Calculations on tetragonal ZnPtGe (space group P4/nmm) with r2SCAN yield a Drude plasma frequency of 5.97 eV, a Fermi velocity vF (rms) of 8.69 ×10⁵ m/s, a resistivity–mean free path product (ρλ) of 12.8 ×10⁻¹⁶ Ω m², a lowest Drude plasma frequency of 4.34 eV, an ωp,max of 6.63 eV and a best-axis ρλ of 10.6 ×10⁻¹⁶ Ω m². With r2SCAN, we obtain for monoclinic Ga5Au13 (space group Pm) a Drude plasma frequency of 5.62 eV, a Fermi velocity vF (rms) of 9.46 ×10⁵ m/s, a resistivity–mean free path product (ρλ) of 15.7 ×10⁻¹⁶ Ω m², a lowest Drude plasma frequency of 4.90 eV, an ωp,max of 6.13 eV and a best-axis ρλ of 14.5 ×10⁻¹⁶ Ω m². Calculations on monoclinic CuYKSe3 (space group P21/m) with r2SCAN+rVV10 yield a Drude plasma frequency of 1.72 eV, a Fermi velocity vF (rms) of 2.32 ×10⁵ m/s, a resistivity–mean free path product (ρλ) of 40.9 ×10⁻¹⁶ Ω m², a lowest Drude plasma frequency of 0.77 eV, an ωp,max of 2.49 eV and a best-axis ρλ of 20.7 ×10⁻¹⁶ Ω m². Calculations on Ta5Nb6Mo (space group Cmmm) with r2SCAN yield a Drude plasma frequency of 6.66 eV, a Fermi velocity vF (rms) of 4.96 ×10⁵ m/s, a resistivity–mean free path product (ρλ) of 5.93 ×10⁻¹⁶ Ω m², a lowest Drude plasma frequency of 6.02 eV, an ωp,max of 7.71 eV and a best-axis ρλ of 4.52 ×10⁻¹⁶ Ω m². Calculations on trigonal Pd12Ca2P7 (space group P-3) with r2SCAN yield a Drude plasma frequency of 2.56 eV, a Fermi velocity vF (rms) of 2.69 ×10⁵ m/s, a resistivity–mean free path product (ρλ) of 22.1 ×10⁻¹⁶ Ω m², a lowest Drude plasma frequency of 2.31 eV, an ωp,max of 3.00 eV and a best-axis ρλ of 17.2 ×10⁻¹⁶ Ω m². Calculations on monoclinic Zn5Rh2Ca5 (space group C2/m) with r2SCAN yield a Drude plasma frequency of 3.61 eV, a Fermi velocity vF (rms) of 4.77 ×10⁵ m/s, a resistivity–mean free path product (ρλ) of 19.8 ×10⁻¹⁶ Ω m², a lowest Drude plasma frequency of 2.85 eV, an ωp,max of 4.06 eV and a best-axis ρλ of 15.5 ×10⁻¹⁶ Ω m². With r2SCAN+rVV10, we obtain for rhombohedral La2GeS (space group R-3m) a Drude plasma frequency of 1.49 eV, a Fermi velocity vF (rms) of 3.27 ×10⁵ m/s, a resistivity–mean free path product (ρλ) of 80.4 ×10⁻¹⁶ Ω m², a lowest Drude plasma frequency of 1.19 eV, an ωp,max of 1.61 eV and a best-axis ρλ of 67.8 ×10⁻¹⁶ Ω m². Calculations on Ca3Zn11 (space group Immm) with r2SCAN yield a Drude plasma frequency of 4.59 eV, a Fermi velocity vF (rms) of 6.32 ×10⁵ m/s, a resistivity–mean free path product (ρλ) of 15.8 ×10⁻¹⁶ Ω m², a lowest Drude plasma frequency of 4.12 eV, an ωp,max of 5.26 eV and a best-axis ρλ of 12.3 ×10⁻¹⁶ Ω m².